DFT results

According to hybrid DFT (HSE06), a substitutional B dopant adjacent to a substitutional Pt dopant (BSi–PtSi) in c-Si (minimum-energy configuration at every charge state) has a (+1/0) charge transition level above the VBM at -1.5% hydrostatic volume change of 0.274 eV, a (+1/0) charge transition level above the VBM at +1.5% hydrostatic volume change of 0.300 eV, a charge transition level ε(+1/0) relative to the VBM at -2% biaxial strain in the (001) plane, most favorable defect orientation of 0.110 eV, a charge transition level ε(+1/0) relative to the VBM at +2% biaxial strain in the (001) plane, most favorable defect orientation of 0.107 eV, a defect level E(+1/0) − E_v in the most stable orientation, uniaxially stressed along [110] to -1% strain of 0.182 eV and a defect level E(+1/0) − E_v in the most stable orientation, uniaxially stressed along [110] to +1% strain of 0.221 eV.
According to hybrid DFT (HSE06), Nb on Si's site in 4H-SiC (P63mc) (in its lowest form at each charge) (remark: not checked against measurements) has a (0/-1) charge transition level above the VBM at -1.5% hydrostatic volume change of 2.830 eV, a (0/-1) charge transition level above the VBM at +1.5% hydrostatic volume change of 2.778 eV, a Fermi level above E_V at which the stable charge state changes between 0 and -1, with -2% biaxial strain in the (001) plane of 2.846 eV, a Fermi level above E_V at which the stable charge state changes between 0 and -1, with +2% biaxial strain in the (001) plane of 2.609 eV, a defect level E(0/-1) − E_v in the most stable orientation, uniaxially stressed along [100] to -1% strain of 2.782 eV and a defect level E(0/-1) − E_v in the most stable orientation, uniaxially stressed along [100] to +1% strain of 2.764 eV.